harmonic transition-state theory on RPBE//rev-vdW-DF2 run on MoOCl4* → MoCl4* + O* on Mo(321) precovered with 7.2 Cl/nm², in-plane cell area 1.11 nm² (remark: the layer rearranges into a higher form than its reference, and a lower one may exist; any barrier to entering the layer is left out; further bonds break past the saddle) finished: log10(reaction probability per collision from the gas) at 300 °C, site blocking by the layer ignored = -15.0
hybrid DFT (HSE06) run on a Ga dangling bond (backed by three N) with added OH near the interface of Si3N4 on the polar faces of GaN, 0.6 Å into the GaN from interface 1, the Ga face, (0001), of GaN against Si3N4 (remark: one site in one model; shallow levels aren't counted; a lower structure may be missing; its depth differs with its charge) finished: defect charge q stable over the whole GaN bandgap = 0.00 e
PBE0-D3(BJ)//ωB97X-D3(BJ) run on gas-phase dissociative electron attachment e⁻ + MnCp(CO)2(CNMe) → MnCp(CO)2 + CNMe⁻ (as loosely held pieces), CNMe: methyl isocyanide (remark: not checked against measurements; the double hybrid and the other functionals disagree; a ground state's spin is unsure) finished: thermodynamic energy threshold E_thr at 0 K = 2.30 eV
DFT (r2SCAN) run on Zr diffusion in bulk hcp Ru (remark: this method missed its lab check) finished: ΔE_sub of Zr relative to the most stable Zr state there = 0.00 eV, energy of the Zr_Ru–v_Ru pair above the most favourable Zr configuration there = 2.40 eV
harmonic transition-state theory on optB88-vdW//rev-vdW-DF2 run on HCOOH* dissociation to CHOH* and O* on Ir(111) with 1.9 preadsorbed methylcyclopentadienyl groups per nm², in-plane cell area 1.61 nm² (remark: the same calculation in rev-vdW-DF2 missed its lab check on clean surfaces' barriers; any barrier to entering the layer is left out) finished: log10(reaction probability per collision from the gas) at 300 °C, site blocking by the layer ignored = -5.3
r²SCAN+rVV10//rev-vdW-DF2 run on CH2NCCH adsorbed on the Al/Cu-terminated (001) surface of η2-CuAl, indexed with b < c < a (remark: the same calculation in rev-vdW-DF2 missed its lab check) finished: adsorption energy E_ads (negative = bound) = -3.70 eV, formation energy w.r.t. CH4(g) + NH3(g) + H2(g) = 4.32 eV
harmonic transition-state theory on optB88-vdW//rev-vdW-DF2 run on COH(ads) → CO(ads) + H(ads) on RuAl(110) with mixed Al/Ru termination (remark: the same calculation in rev-vdW-DF2 missed its lab check on barriers) finished: log10 k_fwd (s⁻¹) at 200 °C = 5.4, log10 k_fwd (s⁻¹) at 300 °C = 6.8, log10 k_fwd (s⁻¹) at 400 °C = 7.7, log10 of the reverse rate coefficient in s⁻¹ per surface site at 300 °C, for unit coverages of the reacting species = -4.7
rev-vdW-DF2 run on Si(100)-(2×1), with one H on each dimer atom, band of the torsion of CH3 bonded to C (mixed with the skeletal bend at N bonded to two C and Hf; 2 modes per cell) at the reacting site after the step Si-H* + Hf(NEt2)4 → Si-Hf(NEt2)3* + HNEt2, 1.2 nm² cell (remark: not checked against measurements; the product may have lower forms; less sure, as it couples to atoms that were held) finished: IR intensity per cell with the field normal to the surface = 0.1 km/mol
r²SCAN+rVV10 run on α-cristobalite SiO2(101) with 4.9 single silanols per nm², reaction O-SiH3* + Me2NNH2 → O-SiH2(NHNMe2)* + H2 (co-reactant's ligand exchange; following O-H* + SiH3(NiPr2) → O-SiH3* + HNiPr2; the grafted Si is bonded to one O of the surface), 1.63 nm² cell finished: saddle-point distance R(Si···N) of the bond formed in the reaction = 1.87 Å, saddle-point distance R(H···O) of the bond formed in the reaction = 1.74 Å, H–H separation in the transition state (bond formed in the reaction) = 0.95 Å, TS bond length of the scissile N-H bond = 1.05 Å, TS bond length of the scissile O-H bond = 1.28 Å, TS bond length of the scissile Si-H bond = 1.88 Å
LDA on r²SCAN+rVV10 geometries run on freestanding ZrO2 membrane with (001) faces and 6 cation layers, derived from the monoclinic P21/c polymorph, 1 Al_Zr and 1 H_i in a bare 2×1 cell of 54 Å², dopants in the innermost layers (remark: not checked against measurements) finished: solution energy E_sol of Al from corundum and H2O, with release of monoclinic ZrO2 = 0.705 eV per Al, absolute change in vacuum-level offset upon doping = 0.06 eV
hybrid DFT (HSE06) run on C interstitial near the nitrided SiO2/4H-SiC interface on the polar faces, 0.6 Å into the amorphous SiO2 from interface 2, the C face, (000-1), of 4H-SiC against nitrided SiO2, bonded to 1 C + 3 Si at charge +2, bonded to 1 C + 2 Si at charge -4 (remark: one site in one model; includes a wider rearrangement of the stack; its rebonding leaves an atom further out short of a bond; the defect moves or rebonds away from this site; this method missed its lab check) finished: Hubbard U of the defect level, U_eff, with q = -1 as the middle charge state = 0.68 eV
LAK on r²SCAN geometries run on a-Ga-Zn-O (cation ratio Ga:Zn = 5:1), O atom (bonded to 3 Ga; 3.75 Å from the defect) at an O vacancy with one H 2.0 Å away (charge -1; as H on metal; the missing O was bonded to 3 Ga; the metals nearest to the vacant site are Ga at 1.2 Å, Ga at 1.5 Å, Ga at 2.9 Å, Ga at 3.3 Å and Ga at 3.5 Å) (remark: such values missed their lab check; a learned potential made the glass; metals trap two of the electrons; includes a lasting rearrangement of the glass) finished: C_Q(¹⁷O) = 4.21 MHz
DFT (r2SCAN) run on amorphous mixed oxide of indium, gallium and zinc in the atomic proportions 3:1:1, In atom (bonded to 6 O; to 5 O without the defect; 2.68 Å from the defect) at interstitial H (charge -1; as a hydroxyl; nearest metals Zn at 2.4 Å, In at 2.6 Å, Ga at 2.6 Å, In at 2.7 Å and In at 2.9 Å) (remark: not checked against measurements; a learned potential made the glass; metals trap two of the electrons, and in HSE06 such forms are almost never as stable as charge +1; includes a lasting rearrangement of the glass; without the cell's charged background, about 0.2 eV higher per unit of positive charge; with the core hole its sign may differ) finished: In 1s binding energy shift without final-state effects, relative to the In average in the defect-free film = -0.30 eV, ΔE_B(In 1s, initial state) with respect to the same site in the defect-free cell = -0.44 eV
RPBE ΔSCF on r²SCAN+rVV10 geometries run on clean Si-Co-Si trilayer-terminated CoSi2(111), Br atom (in Br3Ti; bonded to Ti) of reacted TiBr4 (split into Br3Ti (on Co and Si) and Br (on Co and Si)), adsorbed at an areal density of 0.91/nm² (remark: not checked against measurements; other products may be lower) finished: ΔBE(Br 3d5/2) vs. Br bonded to Ti in TiBr4(g) (adsorbate-free surface work function Φ added) = -2.73 eV
DFT (r2SCAN) run on monoclinic gallium sesquioxide, Be-Zn pair (BeGa–ZnGa), most favourable atomic arrangement for each defect charge (remark: not checked against measurements) finished: minimum principal component of the elastic dipole tensor for q = 0 (positive = expansive) = -2.6 eV, median of the three elastic dipole tensor eigenvalues for the defect with charge 0 (positive when the crystal tends to expand) = 0.7 eV, largest principal value of the elastic dipole tensor in charge state 0 (positive for lattice expansion) = 2.5 eV
DD-RSH-CAM run on Al3InP4 (P-43m), P-site Sn (SnP), atomically ordered alloy (remark: a charge may not be stable; this method missed its lab check) finished: highest thermodynamically stable charge state = 2 e